First-principles data

With r2SCAN, we obtain for monoclinic CuPtTeO$_6$ (No. 15) (temperature: 300 K) a median heat-carrier speed in the least thermally conductive direction of 1.4 km s⁻¹ and a median phonon scattering time for heat-carrying modes in the direction of poorest heat conduction of 15 ps.

Calculations on BaPb (Cmcm) with HSE06 + spin-orbit coupling yield an undoped conductivity σ along lattice vector c divided by scattering time τ at room temperature of 140 ×10¹⁸ per Ω m s, an undoped conductivity σ along lattice vector c divided by scattering time τ at 600 K of 140 ×10¹⁸ per Ω m s and an undoped conductivity σ along lattice vector c divided by scattering time τ at 900 K of 140 ×10¹⁸ per Ω m s.

With r2SCAN, we obtain for L21 DyAg2In a Fermi-surface rms of the electron group velocity of 0.75 ×10⁶ m/s, a ħω_ln of 7.6 meV, an Allen–Dynes root-mean-square phonon frequency ω$_2$ of 9.9 meV, a λ⟨(ħω)²⟩ of 39 meV², an energy below which phonons contribute 50% of the EPC constant λ of 7.1 meV and an energy of the highest-frequency phonon mode of 18 meV.

Calculations on Ga2TaSbO8 (Cmmm) with r2SCAN yield an rms displacement of Ga along the a axis at 298 K of 0.062 Å, an rms displacement of Ga along the b axis at 298 K of 0.069 Å, a square root of the c-axis mean-square displacement (MSD) of Ga at 298 K of 0.055 Å, an rms displacement of Ta along the a axis at 298 K of 0.051 Å, an rms displacement of Ta along the b axis at 298 K of 0.089 Å and a square root of the c-axis mean-square displacement (MSD) of Ta at 298 K of 0.050 Å.

With r2SCAN, we obtain for monoclinic Sc$_2$Se$_2$S (No. 12) a highest longitudinal-optic (LO) polar mode frequency of 357 1/cm.

With r2SCAN+U and HSE06, we obtain for monoclinic Sr$_4$VMoO$_8$ (No. 12) a total (electronic + ionic) dielectric constant of 20.0.

With r2SCAN+rVV10 and r2SCAN, we obtain for trigonal Mo$_2$SeS$_3$ (No. 156) a mean polar LO phonon energy of 38 meV.

With r2SCAN, we obtain for Mg2MnSc2S6 (C2/m) (at 600 K) an a-axis lattice thermal conductivity of 1.9 W m-1 K-1, a κ$_L$,b of 1.3 W m-1 K-1 and a c-axis phonon thermal conductivity k$_{ph}$ of 1.6 W m-1 K-1.